PET-OMAD-S (machine-learned potential) predicts that CdPbSTe [Pmm2, No. 25] has a volume of 29.2 Å³/atom.